First-principles data

Co$_{9}$Ga$_{2}$Zn [#123] | GGA-PBEsol | DOS near E$_{F}$ (about ±0.4 eV) 1.444 states/eV per atom | spin polarization near the Fermi level -73.39 % | largest atomic spin magnetic moment 1.548 Bohr magnetons
Al$_{12}$Mo [#204] | GGA-PBEsol | DOS near E$_{F}$ (about ±0.4 eV) 0.341 states/eV per atom